Calculated properties

Within DD-PBE0 on HSE06 geometries, the N-Cu pair (N_O–Cu_i) in quartz (silicon dioxide) (P3_221) (charge -1, spin 1/2, about C1 symmetry, nucleus: Cu with 1 N at 1.90 Å, 1 Si at 2.31 Å and 1 O at 2.36 Å, part of the defect and with the most spin) (remark: not checked against measurements; this charge is never the stable one) is found to have a copper-63 quadrupolar coupling constant of 73.6 MHz.